First-principles data

Compound & Space group & Theory & Remark & Mixing enthalpy with respect to P6/mmm FeCoSn$_{2}$ and P6/mmm FeNiSn$_{2}$ [meV per atom] \\
\hline
intermetallic Fe$_{3}$Co$_{2}$NiSn$_{6}$ & Cmmm & LDA & doubtful: it includes the strain energy of another functional's geometry & -1.213 \\